Calculations on an O atom (bonded to 4 In; 3.31 Å from the defect) at interstitial H (charge +1; as a hydroxyl; nearest metals In at 2.5 Å, In at 2.5 Å, In at 2.6 Å, In at 2.7 Å and In at 2.8 Å) in a-In2O3 with r2SCAN (remark: not checked against measurements; a learned potential made the glass; without the cell's charged background, about 0.2 eV higher per unit of positive charge; with the core hole its sign may differ) yield an initial-state chemical shift of the O 1s binding energy from its mean in the defect-free film of 0.22 eV and an initial-state contribution to the O 1s binding energy shift, referenced to the same atom with no defect present of 0.15 eV.
Calculations on an O atom (bonded to 1 In, 1 Ga and 1 Zn; 3.90 Å from the defect) at interstitial H (charge +1; as a hydroxyl; nearest metals Zn at 2.5 Å, Ga at 2.6 Å, In at 2.6 Å, Zn at 2.9 Å and In at 3.1 Å) in a-InGaZnO4 obtained at a quenching rate of 270 K ps⁻¹ with r2SCAN (remark: not checked against measurements; a learned potential made the glass; without the cell's charged background, about 0.2 eV higher per unit of positive charge; with the core hole its sign may differ) yield an initial-state chemical shift of the O 1s binding energy from its mean in the defect-free film of 0.01 eV and an initial-state contribution to the O 1s binding energy shift, referenced to the same atom with no defect present of -0.03 eV.
Calculations on an O atom (bonded to 3 In and 1 Zn; 2.85 Å from the defect) at an O vacancy holding one H (charge +1; as H on metal; the missing O was bonded to 3 In; nearest metals In at 1.8 Å, In at 2.1 Å, In at 3.5 Å, In at 3.6 Å and In at 3.6 Å) in amorphous In-Zn oxide (In:Zn = 2:1) with r2SCAN (remark: not checked against measurements; a learned potential made the glass; includes a lasting rearrangement of the glass; without the cell's charged background, about 0.2 eV higher per unit of positive charge; with the core hole its sign may differ) yield an initial-state chemical shift of the O 1s binding energy from its mean in the defect-free film of 0.43 eV and an initial-state contribution to the O 1s binding energy shift, referenced to the same atom with no defect present of 0.01 eV.
Calculations on an O atom (bonded to 4 In; to 3 In without the defect; 2.56 Å from the defect) at an O vacancy holding two H (charge 0; as two H on metals; the missing O was bonded to 3 In; nearest metals In at 1.9 Å, In at 2.1 Å, In at 2.1 Å, In at 3.7 Å and In at 3.7 Å) in amorphous In-Ga oxide (In:Ga = 3:1) with r2SCAN (remark: not checked against measurements; a learned potential made the glass; with the core hole its sign may differ) yield an initial-state chemical shift of the O 1s binding energy from its mean in the defect-free film of 0.04 eV and an initial-state contribution to the O 1s binding energy shift, referenced to the same atom with no defect present of 0.07 eV.
With r2SCAN, we obtain for an O atom (bonded to 4 Zn; 3.26 Å from the defect) at an O vacancy holding one H (charge -1; as H on metal; the missing O was bonded to 4 Zn; nearest metals Zn at 1.1 Å, Zn at 1.6 Å, Zn at 2.2 Å, Zn at 3.2 Å and Zn at 3.3 Å) in amorphous In-Ga-Zn oxide (In:Ga:Zn = 1:1:4) (remark: not checked against measurements; a learned potential made the glass; metals trap two of the electrons, and in HSE06 such forms are almost never as stable as charge +1; includes a lasting rearrangement of the glass; without the cell's charged background, about 0.2 eV higher per unit of positive charge; with the core hole its sign may differ) an initial-state chemical shift of the O 1s binding energy from its mean in the defect-free film of 0.26 eV and an initial-state contribution to the O 1s binding energy shift, referenced to the same atom with no defect present of -0.02 eV.
With r2SCAN, we obtain for an O atom (bonded to 1 Ga and 3 Zn; 2.99 Å from the defect) at an O vacancy (charge 0; the missing O was bonded to 2 Ga and 1 Zn; nearest metals Ga at 1.4 Å, Ga at 1.6 Å, Zn at 1.7 Å, Zn at 3.3 Å and Zn at 3.4 Å) in amorphous GaZnO_x (Ga/Zn = 1/5) (remark: not checked against measurements; a learned potential made the glass; with the core hole its sign may differ) an initial-state chemical shift of the O 1s binding energy from its mean in the defect-free film of 0.23 eV and an initial-state contribution to the O 1s binding energy shift, referenced to the same atom with no defect present of -0.01 eV.
With r2SCAN, we obtain for an O atom (neighbours Ga at 1.91 Å (which has 4 O), Ga at 1.94 Å (4 O), Zn at 2.16 Å (4 O), In at 2.31 Å (5 O)) in In-Ga-Zn oxide (amorphous, 2:1:1 metal atomic ratio) (defect-free quenched configuration #1) (remark: not checked against measurements; a learned potential made the glass) an initial-state chemical shift of the O 1s binding energy from its mean in the defect-free film of 0.40 eV.
Calculations on an O atom (bonded to 2 In and 1 Zn; 3.30 Å from the defect) at an O vacancy (charge 0; the missing O was bonded to 3 In; nearest metals In at 1.7 Å, In at 2.0 Å, In at 2.6 Å, Zn at 3.3 Å and In at 3.6 Å) in In-Ga-Zn oxide (amorphous, 3:1:1 metal atomic ratio) with r2SCAN (remark: not checked against measurements; a learned potential made the glass; with the core hole its sign may differ) yield an initial-state chemical shift of the O 1s binding energy from its mean in the defect-free film of -0.26 eV and an initial-state contribution to the O 1s binding energy shift, referenced to the same atom with no defect present of 0.04 eV.
Calculations on an O atom (bonded to 2 In and 1 Ga; 3.60 Å from the defect) at an O vacancy (charge +2; the missing O was bonded to 1 In and 2 Ga; nearest metals Ga at 2.3 Å, Ga at 2.3 Å, Ga at 2.6 Å, Ga at 2.8 Å and In at 3.1 Å) in amorphous InGaO_x (In/Ga = 1/1) with r2SCAN (remark: not checked against measurements; a learned potential made the glass; without the cell's charged background, about 0.2 eV higher per unit of positive charge; with the core hole its sign may differ) yield an initial-state chemical shift of the O 1s binding energy from its mean in the defect-free film of -0.05 eV and an initial-state contribution to the O 1s binding energy shift, referenced to the same atom with no defect present of -0.09 eV.
Calculations on an O atom (neighbours Ga at 1.87 Å (which has 4 O), Ga at 1.89 Å (5 O), Ga at 2.07 Å (6 O), Ga at 2.32 Å (5 O)) in a-Ga2O3 (defect-free quenched configuration #4) with r2SCAN (remark: not checked against measurements; a learned potential made the glass) yield an initial-state chemical shift of the O 1s binding energy from its mean in the defect-free film of 0.08 eV.
With r2SCAN, we obtain for an O atom (bonded to 2 In and 1 Ga; 2.83 Å from the defect) (the lower in shift of 2 such) at an O vacancy (charge 0; the missing O was bonded to 3 In and 1 Ga; nearest metals In at 1.7 Å, In at 2.0 Å, Ga at 2.2 Å, In at 2.7 Å and Ga at 3.3 Å) in amorphous In-Ga oxide (In:Ga = 2:1) (remark: not checked against measurements; a learned potential made the glass; includes a lasting rearrangement of the glass; with the core hole its sign may differ) an initial-state chemical shift of the O 1s binding energy from its mean in the defect-free film of -0.10 eV and an initial-state contribution to the O 1s binding energy shift, referenced to the same atom with no defect present of 0.06 eV.
With r2SCAN, we obtain for an O atom (bonded to 2 In and 1 Ga; 2.86 Å from the defect) at interstitial H (charge +1; as a hydroxyl; nearest metals Zn at 2.4 Å, In at 2.6 Å, Ga at 2.6 Å, In at 2.8 Å and In at 3.1 Å) in In-Ga-Zn oxide (amorphous, 5:1:3 metal atomic ratio) (remark: not checked against measurements; a learned potential made the glass; without the cell's charged background, about 0.2 eV higher per unit of positive charge; with the core hole its sign may differ) an initial-state chemical shift of the O 1s binding energy from its mean in the defect-free film of 0.02 eV and an initial-state contribution to the O 1s binding energy shift, referenced to the same atom with no defect present of 0.15 eV.